Simulation summary

With r2SCAN meta-GGA, we obtain for a carbon substitutional on oxygen in m-ZrO2 (4-fold Zr-coordinated O site, mean distance 2.21 Å, total magnetic moment 1 μB for q = -1 and 0 μB for q = -2) (remark: one charge is never the lowest (negative U); the host also self-traps holes; such energies were too low in their lab check) an Eem for hole capture at q = -2 (vertical, if radiative) of 1.25 eV and a vertical excitation energy from the VBM to the defect level, initial charge state -1 of 2.97 eV.
With r2SCAN meta-GGA, we obtain for polar orthorhombic (Pca21) Hf0.5Zr0.5O2 with Ba on 6.25% of the cation sites and compensating vacancies on 3.12% of the O sites (Hf15Zr15Ba2O62 SQS (one configuration), (001) film, in-plane strain 0% biaxial, single domain, long axis labelled 1, polarization axis labelled 3 with its sense taken from the fluorite parent) (remark: not checked against measurements) an effective d33 of a film clamped by its substrate, along the film normal of -4.28 pm/V.
With HSE06 ΔSCF on r2SCAN+rVV10 geometries, we obtain for a surface O atom (bonded to 2 Ta, and to Hf of the adsorbate; 1.7 Å below the adsorbate-free surface's top heavy atom) beside the adsorbed product of the step O-Hf(NEtMe)3* + H2O → O-Hf(NEtMe)2(OH)* + HNEtMe (earlier: Hf(NEtMe)4 binds at O-H and loses NEtMe as HNEtMe) on amorphous Ta2O5 with 4.7 OH per nm² (coverage 0.79 per nm²) (remark: its lab check passed, but had no case like this; one small patch, and a learned potential made the glass; the surface is metastable, as it has a lower form; the product may have lower forms) an O 1s binding energy (referenced to the vacuum level of the adsorbate-free surface, calibrated to one measured line) of 535.19 eV and an O 1s BE shift from the substrate signal of -0.13 eV.
Calculations on the gas-phase dissociative ionization e⁻ + Zr(NMe2)2(OH) → Zr(NMe2)(OH) + NMe2⁺ (rearranged) + 2 e⁻ with r2SCAN-D4//ωB97X-D3(BJ) (remark: not checked against measurements; a ground state's spin is unsure) yield a reaction threshold energy from thermochemistry at 0 K of 9.83 eV.
With DFT (PBEsol), we obtain for Ga_Ta at the 71° mixed 1/2⟨111⟩ dislocation in Ta [Im-3m] (1/2⟨111⟩(110) slip system, dislocation line along ⟨111⟩, one defect every 8.5 Å along the dislocation) (remark: the same calculation in r2SCAN missed its lab check) a binding energy to the dislocation (positive = attractive) of 0.70 eV.
Calculations on an yttrium–vacancy defect pair (Y_Hf–V_O) in hafnium zirconium oxide (HfZrO4) [Pc] (chemically ordered alloy, most stable configuration at every charge state) with HSE06 hybrid DFT (remark: the supercell may bias an open shell's anisotropy; not checked against measurements) yield a lowest principal elastic dipole moment at charge 0 (positive sign: defect expands the lattice) of 4.5 eV, a middle principal value of the elastic dipole tensor Pij at q = 0 (positive = expands the crystal) of 5.2 eV and a largest principal value of the elastic dipole tensor in charge state 0 (positive for lattice expansion) of 8.1 eV.
Calculations on a silicon–tungsten defect pair (Si_Hf–W_Hf) in monoclinic HfO2 [P21/c] (total spin moment of 1 μB in the +1 charge state and 2 μB in the 0 charge state, with a metastable structure in the +1 charge state) with HISS + one-dimensional multiphonon theory with HSE06 coupling (remark: other routes probably dominate; such values missed their lab check badly, and real capture can be far faster) yield a direct nonradiative multiphonon electron capture cross section at T = 300 K, initial charge state +1 of 2.1e-24 cm².
With HSE06 on r2SCAN geometries, we obtain for an In atom (neighbours O at 2.04, 2.15, 2.18, 2.20, 2.24 and 2.36 Å; nearest metal Ga at 2.92 Å; 3.67 Å from the defect) at an O vacancy (charge +1; the missing O was bonded to 3 Ga; nearest metals Ga at 2.1 Å, Ga at 2.5 Å, Ga at 2.6 Å, Zn at 2.7 Å and Ga at 3.5 Å) in amorphous In-Ga-Zn oxide (In:Ga:Zn = 1:3:2) (remark: a learned potential made the glass; this form is never the stable one in HSE06) a s contribution to the local spin moment in the PAW sphere of 0.002 electrons, a p-projected spin density integrated over the atomic PAW sphere of 0.002 electrons and a l = 2 spin population in the atom's PAW augmentation sphere of 0.001 electrons.